## the gas-phase ligand exchange Cu(dmap)2 + Zn(C2H5)2 → Cu(C2H5)(dmap) + Zn(C2H5)(dmap), dmap: 1-dimethylamino-2-propoxide
ωB97X-D3(BJ) results
Cu-C distance (new bond, first product): 1.94 Å
Mayer bond index for the Cu-C bond formed in the first product: 0.99
charge on Cu in the first product from Hirshfeld population analysis: 0.55 e
new Zn–O bond length in the second product: 1.85 Å
Mayer bond order of the new Zn-O bond in the second product: 1.06
q_Hirshfeld(Zn) in product 2: 0.46 e

## beta-silicon nitride in P6₃/m, no. 176, Ti-vacancy pair (TiSi–VN), on N bonded to 3 Si at 1.73 Å on average, magnetization 1 μB per cell at charge 0 and 0 μB per cell at charge -1
DD-r²SCAN results
remark: such values missed their lab check
Eem for electron capture at q = 0 (vertical, if radiative): 2.55 eV
vertical optical transition energy for electron ionization at q = -1: 4.42 eV
vertical luminescence energy for valence-band hole capture, initial defect charge -1: 2.53 eV
vertical valence-band-to-defect transition energy, initial charge 0: 4.40 eV

## shorted capacitor with O-ended IrO₂(100) electrodes on both sides of monoclinic (P21/c) HfO₂ (001), 8 cation planes thick, clamped to the polar phase's lattice, twofold axis a along the polar phase's long axis, rutile IrO2 strained to fit the film, abrupt single-domain model
r²SCAN+rVV10 results
remark: not checked against measurements; the electrode is strained by up to 5.1%; an electrode reconstructed; the reference film became distorted at an interface
ΔE vs. the same capacitor with a polar film: 0 meV per formula unit
part of the energy relative to the polar capacitor that comes from the two interfaces and the field: 0.39 J m-2

## the gas-phase oxidative addition Ru(PhEt) + H2S → RuH(PhEt)(SH), PhEt: ethylbenzene
ωB97X-D3(BJ) results
S···H separation in the product after cleavage of this bond: 2.66 Å
BO_Mayer(S–H) of the broken bond in the product: 0.05
r(Ru–S) for the bond formed in the product: 2.23 Å
Ru–S Mayer bond order in the product (new bond): 1.14
r(Ru–H) for the bond formed in the product: 1.61 Å
Ru–H Mayer bond order in the product (new bond): 0.90

## amorphous 1:4:1 indium-gallium-zinc oxide, Ga atom (bonded to 4 O; 2.33 Å from the defect) at interstitial H (charge -1; as a hydroxyl; nearest metals Ga at 2.3 Å, Zn at 2.6 Å, Ga at 2.6 Å, In at 2.8 Å and Zn at 2.9 Å)
LAK on r²SCAN geometries results
remark: such values missed their lab check; a learned potential made the glass; metals trap two of the electrons, and in HSE06 such forms are almost never as stable as charge +1; includes a lasting rearrangement of the glass
nuclear quadrupole coupling constant C_Q of ⁷¹Ga: 27.0 MHz

## adsorbed AlHI on Al-terminated Ni₂Al₃(101̄1)
r²SCAN+rVV10//rev-vdW-DF2 results
remark: the same calculation in rev-vdW-DF2 missed its lab check
energy of formation from Al(s) and HI(g): -2.14 eV

## gas-phase dissociation PtMe2(PMe3)⁺ → PtMe(PMe3) + CH3⁺
ωB97M-V//ωB97X-D3(BJ) results
remark: not checked against measurements
dissociation energy at 0 K: 4.93 eV

## perovskite-phase BaTiO₃ with Y occupying 1 of the Ba sites and Al occupying 1 of the Ti sites in 8 formula units, single SQS supercell, relaxed to zero stress, Cm symmetry, pseudocubic lattice with a ≤ b ≤ c, monodomain at 0 K, strain clamped
DFT (PBEsol) results
remark: the same calculation in r2SCAN+rVV10 missed its lab check; the cell is polar, so this may be a frozen ferroelectric's response
Tr(ε_static)/3: 113
a-axis static dielectric constant: 148
b-axis static dielectric constant: 148
static dielectric tensor component εcc: 43.6

## amorphous 3:1:2 indium-gallium-zinc oxide, O atom (neighbours Zn at 1.99 Å (which has 4 O), In at 2.14 Å (6 O), In at 2.23 Å (6 O), In at 2.25 Å (5 O)), defect-free, melt-quenched sample 5, broadened by 1 eV, energy scale aligned to the experimental peak of ZnO
r²SCAN with half a core hole results
remark: not checked against measurements; a learned potential made the glass
maximum cross-section σ_max of the 1st of 3 O K-edge absorption peaks: 1.24 Mb
O K-edge absorption cross section at the 2nd of 3 peaks: 1.12 Mb
absolute height of the 3rd of 3 oxygen K-edge absorption peaks: 0.47 Mb

## HfSiO4 in I41/amd, B on Si's site next to F on O's site, charge +1, spin 1/2, about Cs symmetry, nucleus: Hf with 8 O at 2.04 to 2.38 Å, 2.38 Å from the atom with the most spin
PBEsol on HSE06 geometries results
remark: the isotropic part lacks core polarization
isotropic component of the ¹⁷⁷Hf hyperfine tensor: -6.45 MHz
¹⁷⁷Hf anisotropic hyperfine parameter b (A∥ = a + 2b): -0.32 MHz

## amorphous In-Ga oxide (In:Ga = 1:5), Ga atom (bonded to 4 O; 3.37 Å from the defect) at interstitial H (charge +1; as a hydroxyl; nearest metals Ga at 2.4 Å, Ga at 2.5 Å, Ga at 2.6 Å, Ga at 3.0 Å and Ga at 3.4 Å)
HSE06 on r²SCAN geometries results
remark: such values missed their lab check; a learned potential made the glass
nuclear quadrupole coupling constant C_Q of ⁷¹Ga: 21.9 MHz

## N diffusion into the Si-terminated ZrSi₂(021) surface, axes c < a < b, the most weakly bound atom of an adsorbed layer of 4.9 N atoms/nm² (3 per cell), with the others left on the surface, from its most stable site up to 2.58 Å deep to that 2.58 to 5.16 Å deep
BEEF-vdW on rescaled rev-vdW-DF2 geometries results
remark: not checked against measurements; a lower route may have been missed
overall ΔE‡ (no ZPE correction): 2.37 eV

## a-In-Ga-O (cation ratio In:Ga = 2:1), In atom (bonded to 6 O at 2.08 to 2.41 Å), undefected host, quenched structure no. 3
HSE06 on r²SCAN geometries results
remark: such values missed their lab check, which had only other elements; a learned potential made the glass
¹¹⁵In quadrupole coupling C_Q (eQV_zz/h): 329 MHz

## zirconium silicate in I4₁/amd, no. 141, F-vacancy pair (FO–VSi), charge 0, spin 1/2, about Cs symmetry, nucleus: Zr with 8 O at 2.14 to 2.20 Å, 2.16 Å from the atom with the most spin
r²SCAN on HSE06 geometries results
CQ(⁹¹Zr): 1.60 MHz
integrated spin magnetization in the atom's Voronoi volume: -0.020 electrons

## zinc-blende gallium arsenide, Ti substituting for Ga (TiGa), q = -1, spin state 2S = 2
HSE06 hybrid DFT results
remark: from a small supercell, whose images affect the defect strongly
diagonal element of the isotropic on-site force-constant matrix of Ti: 10.7 eV/Å²

## reactant complex of the gas-phase abstraction Cu(Me-amd) + CH3 → Cu(CH3NC(CH3)NCH2) + CH4, doublet; Me-amd: N,N'-dimethylacetamidinate
PW6B95-D3(BJ)//ωB97X-D3(BJ) results
remark: not checked against measurements
H_rel (298 K, separated reactants as zero): -162.0 kJ mol⁻¹

## disilicon dinitride oxide, PKA on the Si sublattice, sinoite-type, a > b > c, 3 N + 1 O coordinated site, 200 atoms, T = 0 K, PKA direction [0.4 -1 0.14], 32° off the closest bond, passing 0.5 Å from the Si atom 3.0 Å ahead, one run with a 56.3 eV recoil
r²SCAN molecular dynamics results
O–Si distance of closest approach in the simulation cell: 1.32 Å
d_min(Si–Si) reached in the cell: 1.67 Å

## Pt(CH3)2(CO)2 adsorbed on Pt(111)
rev-vdW-DF2 results
shortest adsorbate-surface Pt-Pt bond length: 2.68 Å
shortest C-Pt distance (adsorbate C, surface Pt): 2.00 Å
longest Pt–C bond in the adsorbed species: 2.11 Å
length of the C–O bond in the adsorbed state: 1.17 Å

## earliest intermediate in F⁻ cleavage of Hf–O in the HfO₂ model cluster Hf(OH)₃–OHf(OH)₃ (aqueous), 2 further explicit waters, etchant at 1 mol/L, a path on which the metal first binds the new group; at this point: with the bond whole and a new group other than water on the metal
ωB97M-V/SMD//B3LYP-D4 results
Wiberg bond order (WBO) of the hafnium–oxygen bond to the leaving group: 0.79
partial charge on the central Hf from IAO population analysis: 1.71 e
leaving O atom charge (IAO): -0.89 e
Wiberg index of the Hf–F bond just formed: 0.57

## nickel monosilicide in Pnma, no. 62, off-center C_Ni paired with off-center O_Ni, MnP prototype, 96 sites in the supercell, d = 3.21 Å, site distance 3.34 Å, common host neighbours: 1, 4 Si + 1 Ni around C, 3 Si around O
r2SCAN meta-GGA results
shortest O-Si interatomic distance: 1.74 Å
off-center displacement of O: 1.13 Å

## α-gallium nitride, As-Li pair (AsN–LiGa), charge 0, atom: Li with 3 N at 1.91 to 1.94 Å, 1 As at 2.39 Å and 2 Ga at 2.55 Å, part of the defect
PBEsol ΔSCF on r²SCAN geometries results
remark: such values missed their lab check, which had only other elements; HSE06 may give another structure
Li 1s binding energy minus that of lithium substituting for gallium in charge state -2: 1.77 eV

## SiO₂(101) (α-cristobalite, 4.9 single silanols/nm²), band of the O-H stretch of weakly hydrogen-bonded OH bonded to Si (the higher in wavenumber of 2 such; one mode per cell) at the reacting site before the step O-Hf(C5H5)2Cl* + H2O → O-Hf(C5H5)2(OH)* + HCl (earlier: HfCp2Cl2 binds at O-H and loses Cl as HCl), slab model with a cell area of 1.6 nm²
rev-vdW-DF2 results
remark: such values missed their lab check in r2SCAN+rVV10
band position (harmonic approximation): 3579 cm⁻¹

## IrCp(CO) adsorbed on Ir(100)
RPBE//rev-vdW-DF2 results
remark: the same calculation in rev-vdW-DF2 missed its lab check; an adsorbate's ring lies on the surface, and has nearly left its metal
formation energy relative to Ir(s), CH₄(g), H₂O(g) and H₂(g): 6.85 eV

## ferroelectric orthorhombic hafnium oxide, Sr substituting for Hf (SrHf), charge -1, spin 1/2, about C1 symmetry, nucleus: O with 1 O at 2.07 Å, 2 Hf at 2.08 Å and 1 Sr at 2.33 Å, with the most spin
PBEsol on HSE06 geometries results
remark: this charge is never the stable one; the electron may be partly the host's own
¹⁷O A_iso: -35.0 MHz
anisotropic ¹⁷O hyperfine coupling constant b (A∥ = a + 2b): -78.5 MHz
¹⁷O quadrupole coupling constant: -7.53 MHz
integrated spin magnetization in the atom's Voronoi volume: 0.496 electrons

## the reaction H2O* → OH* + H* on Mo(110) precovered with 3.6 PF3 per nm², 1.12 nm² cell
harmonic transition-state theory on r²SCAN+rVV10//rev-vdW-DF2 results
remark: the same calculation in rev-vdW-DF2 missed its lab check on clean surfaces' barriers; any barrier to entering the layer is left out
log₁₀ of the reaction probability per gas-surface collision at 300 °C, without blocking by the layer: 0.0

## initially unpassivated InP(110) with iodine adsorbed to an areal density of 5.4 atoms/nm², reaction 1/2 I2(g) → I(surface), in-plane supercell area: 1.47 nm2
RPBE//r²SCAN+rVV10 results
remark: r2SCAN+rVV10 missed its lab check on metals; a rebuilt layer, which a real surface needn't reach
mean reaction energy between zero coverage and this coverage: -0.86 eV
ΔEr averaged over the coverage interval starting at 4.1 nm⁻² and ending at this coverage: -0.74 eV

## magnesium oxide in Fm3̄m, no. 225, Cu substituting for Mg (CuMg), spin magnetic moments of 2 and 1 μB in charge states +1 and 0, respectively
HSE06 hybrid DFT results
remark: such values missed their lab check
spectral width of the emission at T = 0 K (e⁻ capture, initial q = +1): 0.72 eV

## P on the Si site near the interface of Si₄O₅N₂ on Si(001), 1.0 Å from interface 1 on the Si side
HISS results
remark: one site in one model; one charge is only metastable; the same calculation in HSE06 missed its lab check
(+1/0) charge transition level above the Si VBM: 1.48 eV
(+1/-1) charge transition level above the Si VBM: 1.44 eV

## hydroxylated α-Al₂O₃(0001) with 15.3 bridging OH per nm², reaction O-AlMe(OiPr)* + N2O → O-Al(OMe)(OiPr)* + N2 (oxidant's insertion; following O-H* + AlMe2(OiPr) → O-AlMe(OiPr)* + CH4; the grafted Al is bonded to one O and one OH of the surface), computational cell spanning 1.37 nm^2
RPBE//r²SCAN+rVV10 results
remark: not checked against measurements
activation energy from the adsorbed state: 1.67 eV
energy of the transition state with respect to the infinitely separated reactants: 1.77 eV
backward activation energy from the adsorbed product complex: 4.44 eV
effective activation barrier E_eff (maximum height of any state above any preceding state, desorption included): 1.77 eV

## amorphous Ga-Zn oxide (Ga:Zn = 2:1), Ga atom (bonded to 5 O; 2.37 Å from the defect) at interstitial H (charge -1; as a hydroxyl; nearest metals Ga at 2.4 Å, Zn at 2.5 Å, Zn at 2.7 Å, Ga at 3.2 Å and Ga at 3.2 Å)
r2SCAN meta-GGA results
remark: not checked against measurements; a learned potential made the glass; metals trap two of the electrons; without the cell's charged background, about 0.2 eV higher per unit of positive charge; with the core hole its sign may differ
initial-state chemical shift of the Ga 1s binding energy from its mean in the defect-free film: 0.32 eV
defect-induced initial-state shift in the Ga 1s binding energy of the same atom: 0.00 eV

## Cu₂Al₃ in P3̄m1, no. 164, isolated 1.43 nm thick (112̄0) slab, 7-atomic-layer-thick film
r2SCAN meta-GGA results
remark: this method missed its lab check on elements' work functions
work function Φ: 4.55 eV

## cubic gallium phosphide, Au substituting for Ga (AuGa), charge -2, atom: Ga with 4 P at 2.31 to 2.38 Å, 3.8 Å from the defect
PBEsol ΔSCF on r²SCAN geometries results
remark: such values missed their lab check, which had only other elements; one k-point can split like atoms by about 0.3 eV
Ga 2p BE shift vs. pristine crystal: -0.67 eV